DFT results

the PtAl4Ge (101) surface (P4/mmm, #123) (thickness t = 13.8 Å) was studied in BLYP, where its work function equals 3.37 eV. the ordered W0.6Mo0.4 (010) surface (Fmmm, #69) (thickness t = 4.5 Å) was studied in r2SCAN, where its work function equals 4.56 eV.